Compound; Symmetry; Case; observed; Theory; Remark; Result
Li2CuGe; No. 216; -; -; G0W0 from r2SCAN; -; "lifetime of electrons at 2 eV by G0W0 4.7 fs; inelastic mean free path of electrons at 2 eV by G0W0 3.3 nm; inelastic mean free path of electrons at 5 eV by G0W0 2.9 nm; lifetime of holes at 2 eV by G0W0 5.3 fs; inelastic mean free path of holes at 2 eV by G0W0 2.7 nm"
AgZn2Al; No. 25; -; -; r2SCAN, from the Fermi surface; -; mean plasma frequency 7.00 eV
cubic InP; No. 216; (110) surface; surface energy = 0.86 J/m² ((110) face, fracture surface energy); r2SCAN+rVV10; -; surface energy 0.85 J/m²
Mg10Ti4TaCO9N5; P3m1; -; -; r2SCAN, for the best-conducting or the mean polarisation; above a zero of ε1 at 1.89 eV that is too damped to count; energy of the lowest plasmon for the best-conducting or the mean polarisation 18.23 eV
Ca3Al2Ge3O12; No. 5; -; -; r²SCAN; -; formation energy -2.69 eV per atom
BaSnF6; No. 148; -; -; r²SCAN; -; volume 14.6 Å³ per atom
ErBiV2W2O12; No. 4; -; -; r2SCAN+U; 4f levels left out; calculated band gap 1.13 eV
BaPr4Cu4; No. 71; -; -; r2SCAN+rVV10; "4f moments left out; the magnetic order is undecided"; magnetic moment 0.07 μB per atom